Calculated properties

| compound | theory | remark | activation energy for adatom hopping along the easiest direction [eV] | hopping diffusion barrier along the second easiest direction [eV] | adatom–substrate atom exchange barrier [eV] |
|---|---|---|---|---|---|
| isolated Ru adatom on Cu(110) under 3% biaxial tensile strain | r²SCAN+rVV10 | not checked against measurements; the adatom is metastable, as it's lower once it enters or rearranges the surface | 0.440 | 1.773 | 0.431 |